Calculations on an Al atom (bonded to 5 O at 1.81 to 2.05 Å; 1.8 Å from the defect's centre; 1.7 Å into the amorphous Al2O3 from the interface) at an O vacancy (charge +1; spin moment 1 μB; 0.1 Å into the amorphous Al2O3 from the interface) in a stack of amorphous Al2O3 with an amorphous ZrO2 overlayer with HSE06 ΔSCF (remark: atoms' shifts narrowly missed their lab check; one small model of the interface; the mean of any spin-split line; atoms move off their sites; the defect has rebonded away from its first site; the frozen core made Al's shifts 12% off in test molecules) yield a core-level Al 2p binding-energy shift (relative to the mean line inside the amorphous Al2O3 without the defect) of 0.51 eV.
With DFT-r2SCAN, we obtain for an O atom (bonded to 3 Ga; 3.15 Å from the defect) at an O vacancy holding two H (charge +2; as one H on metal and a hydroxyl; the missing O was bonded to 3 Ga; nearest metals Ga at 1.8 Å, Ga at 1.9 Å, Ga at 2.3 Å, Ga at 3.0 Å and Ga at 3.7 Å) in amorphous Ga2O3 (remark: not checked against measurements; a learned potential made the glass; without the cell's charged background, about 0.2 eV higher per unit of positive charge; with the core hole its sign may differ) an initial-state O 1s binding-energy shift (relative to its element's mean in the defect-free film) of 0.34 eV and an initial-state O 1s binding-energy shift (relative to the same atom without the defect) of 0.16 eV.
Calculations on the reaction Al(EtCp)(CH3)2* → Al(EtCp)(CH3)* + CH3* on Al/Ni-terminated NiAl(110) with harmonic transition-state theory on r2SCAN+rVV10//rev-vdW-DF2 (remark: the same calculation in rev-vdW-DF2 missed its lab check on barriers; an adsorbate's ring lies on the surface, and has nearly left its metal) yield a log10 of the forward rate constant in s⁻¹ (200 °C) of 8.4, a log10 of the forward rate constant in s⁻¹ (300 °C) of 9.3 and a log10 of the forward rate constant in s⁻¹ (400 °C) of 9.8.
With HISS, we obtain for interstitial O atom in the vicinity of the a-Al2O3/a-InGa3Zn2O8 interface (6.9 Å into the amorphous InGa3Zn2O8 from interface 2, bonded to 2 O at charge +2, bonded to 1 Ga + 2 In at charge -2) (remark: one site in one model; shallow levels aren't counted; includes a wider rearrangement of the stack; the defect moves or rebonds away from this site; its depth differs with its charge) a stable charge with the Fermi level at the VBM of amorphous InGa3Zn2O8 of 2 e and a stable charge with the Fermi level at the CBM of amorphous InGa3Zn2O8 of -2 e.
Calculations on the gas-phase oxidative addition Rh(EtCp) + H2S → RhH(EtCp)(SH) with ωB97M-V//ωB97X-D3(BJ) (remark: this method missed its lab check on activation energies) yield a transition-state enthalpy at 298 K (relative to the separated reactants, triplet path, step 1 of 2) of -83.8 kJ/mol.
With rev-vdW-DF2, we obtain for gaseous Fe(C8H7F3NOS)2(OtBu) (C8H7F3NOS has SMILES Cc1nc(C=C([O-])C(F)(F)F)sc1C) (from the crystal with space group P-1, 2 formula units per primitive cell) a lowest harmonic wavenumber of 11 cm-1.
With DFT-r2SCAN, we obtain for an In atom (with a share of the trapped electrons; neighbours O at 2.10, 2.22, 2.24, 2.37 and 2.45 Å; nearest metal In at 2.82 Å; 2.13 Å from the defect) at an O vacancy holding one H (charge -1; as H on metal; the missing O was bonded to 2 In and 2 Zn; nearest metals In at 1.7 Å, In at 2.1 Å, Zn at 2.3 Å, Zn at 2.3 Å and In at 3.2 Å) in amorphous In-Ga-Zn oxide (In:Ga:Zn = 4:2:3) (remark: a learned potential made the glass; metals trap two of the electrons, and in HSE06 such forms are almost never as stable as charge +1) a gain of s electrons in the atom's sphere (relative to the same atom without the defect) of 0.09.
Calculations on one CH4 molecule in amorphous-phase GeS2 (at one cell's bottleneck, centred 2.02 Å from the nearest atom of the undisturbed glass, closest contact H to S 2.69 Å) with PBE0-D3(BJ) on r2SCAN+rVV10 geometries (remark: not checked against measurements; a learned potential made the glass; the top is approximate, as no saddle converged) yield a barrier to permeation (highest point of the easiest path through the glass, relative to the free gas) of 0.38 eV and a barrier to diffusion (highest point of the easiest path through the glass, relative to the lowest site) of 0.59 eV.